Simulation summary

When a metal with a share of the trapped electrons at interstitial H (charge -1; with two electrons trapped on metals) in amorphous In-Ga-Zn-O (In:Ga:Zn = 2:1:3) is calculated with HSE06 ΔSCF on r²SCAN geometries (remark: not checked against measurements; a learned potential made the glass; most sites may ionize in a larger cell; some sites include a lasting rearrangement of the glass; most sites are probably less stable than at charge +1), the scatter (1σ) of the core-level Zn 2p binding-energy shift (over 12 sites where that is Zn) is 0.28 eV. When the metal atom (of those within 4 Å) whose 1s level changes most at interstitial H (charge +1) in amorphous InGaZnO4 (cooled at 3 K/ps) is calculated with r²SCAN ΔSCF (remark: not checked against measurements; a learned potential made the glass; most sites include a lasting rearrangement of the glass), the scatter (1σ) of the core-level Zn 2p binding-energy shift (over 7 sites where that is Zn) is 0.34 eV. When the metal atom (of those within 4 Å) whose 1s level changes most at an O vacancy (charge +2) in a-InZnO (In:Zn = 2:1) is calculated with r²SCAN ΔSCF (remark: not checked against measurements; a learned potential made the glass; some sites include a lasting rearrangement of the glass), the scatter (1σ) of the core-level Zn 2p binding-energy shift (over 11 sites where that is Zn) is 0.34 eV. When a metal with a share of the trapped electrons at interstitial H (charge -1; with two electrons trapped on metals) in amorphous In-Ga-Zn oxide (In:Ga:Zn = 1:1:4) is calculated with LAK ΔSCF on r²SCAN geometries (remark: not checked against measurements; a learned potential made the glass; most sites may ionize in a larger cell; most sites include a lasting rearrangement of the glass; most sites are probably less stable than at charge +1), the scatter (1σ) of the core-level Zn 2p binding-energy shift (over 15 sites where that is Zn) is 0.27 eV. When a random atom in a-GaZnO (Ga:Zn = 1:1) (defectless) is calculated with HSE06 ΔSCF on r²SCAN geometries (remark: not checked against measurements; a learned potential made the glass), the scatter (1σ) of the core-level Zn 2p binding-energy shift (over 16 sites) is 0.43 eV, the core-level Zn 2p binding-energy shift (relative to its element's mean in the defect-free film, mean over the 11 sites where it's bonded to 4 O) is 0.12 eV and the core-level Zn 2p binding-energy shift (relative to its element's mean in the defect-free film, mean over the 3 sites where it's bonded to 5 O) is -0.18 eV.